| crystal | system | theory | remark | result |
|---|---|---|---|---|
| an isolated pair of neutral Ge and Cs atoms | lowest electronic state found, spin-unrestricted | scalar-relativistic r2SCAN | - | Nα − Nβ at R = 2.4 Å 1; Nα − Nβ at R = 2.6 Å 3; Nα − Nβ at R = 2.8 Å 3 |
| isolated S⁰–Bi⁰ atom pair | lowest electronic state found, unrestricted calculation | scalar-relativistic r2SCAN | - | Nα − Nβ at R = 2.2 Å 1 |
| isolated Li⁰–Pb⁰ atom pair | lowest electronic state found, unrestricted calculation | scalar-relativistic Hartree-Fock | unlike r2SCAN's | Nα − Nβ at R = 0.9 Å 3; Nα − Nβ at R = 1 Å 3; Nα − Nβ at R = 1.1 Å 3; Nα − Nβ at R = 1.2 Å 3; Nα − Nβ at R = 1.3 Å 3; Nα − Nβ at R = 1.4 Å 3 |
| isolated Zn⁰–Sr⁰ atom pair | lowest electronic state found, unrestricted calculation | scalar-relativistic r2SCAN | - | Nα − Nβ at R = 1.2 Å 2; Nα − Nβ at R = 1.3 Å 2; Nα − Nβ at R = 1.4 Å 2; Nα − Nβ at R = 1.5 Å 2; Nα − Nβ at R = 1.6 Å 2; Nα − Nβ at R = 1.8 Å 2 |
| isolated Mo⁰–Xe⁰ atom pair | lowest electronic state found, unrestricted calculation | scalar-relativistic ωB97M-V | unlike r2SCAN's | Nα − Nβ at R = 1.4 Å 4; Nα − Nβ at R = 2.2 Å 4 |
| an isolated pair of neutral Cu and Sn atoms | lowest electronic state found, spin-unrestricted | scalar-relativistic r2SCAN | - | Nα − Nβ at R = 0.7 Å 1; Nα − Nβ at R = 0.8 Å 1; Nα − Nβ at R = 0.9 Å 1; Nα − Nβ at R = 1 Å 1; Nα − Nβ at R = 1.1 Å 3; Nα − Nβ at R = 1.2 Å 3 |
| isolated C⁰–As⁰ atom pair | lowest electronic state found, unrestricted calculation | scalar-relativistic r2SCAN | - | Nα − Nβ at R = 1.5 Å 1 |
| isolated In⁰–Au⁰ atom pair | lowest electronic state found, unrestricted calculation | scalar-relativistic PBE0 | unlike r2SCAN's | Nα − Nβ at R = 0.6 Å 2 |